Simulation summary

Cd2ZnCl6 (space group P-3m1) (+4.5% uniaxial strain along [11-20], other dimensions held) was studied in PBE+D4 (remark: doubtful), where its hole mass (harmonic mean over directions) equals 1.855 m_e. Within GGA-PBEsol, Rb2LuAgI6 (space group Fm-3m) (on the lattice of K2LuAgI6) is found to have a hole mass (harmonic mean over directions) of 0.462 m_e. InGa$_{2}$P$_{3}$ (space group P3m1) (+1.5% equibiaxial strain in (0001)) was studied in WC, where its hole mass (harmonic mean over directions) equals 0.174 m_e. LiCuS (space group P-42m) was studied in GGA-PBE, where its hole mass (harmonic mean over directions) equals 0.376 m_e, its shear modulus (Hill average) equals 33.73 GPa, its Young's modulus (Hill average) equals 86.40 GPa, its highest zone-centre vibration of the computed cell equals 432.2 cm⁻¹ and its energy relative to the F-43m order equals 17.75 meV/atom. Within LAK, ordered MoSe$_{1.25}$S$_{0.75}$ (space group Cm) (+1% [010] uniaxial strain) is found to have a hole mass (harmonic mean over directions) of 0.823 m_e. Within r2SCAN+D3(BJ)-ATM, ZrPtS$_{4}$ (space group P2/c) (remark: doubtful) is found to have a hole mass (harmonic mean over directions) of 0.540 m_e. ordered Ge$_{0.5}$Si$_{0.5}$O$_{2}$ (space group P2$_{1}$) (sheared by +2.25% between the [001] and [010] axes) was studied in GGA-PBEsol (remark: doubtful), where its hole mass (harmonic mean over directions) equals 2.724 m_e. Within r²SCAN, YAl$_{3}$O$_{6}$ (space group R3) (uniaxial [0001] strain of +2.4%, laterally clamped) (remark: doubtful) is found to have a hole mass (harmonic mean over directions) of 2.187 m_e.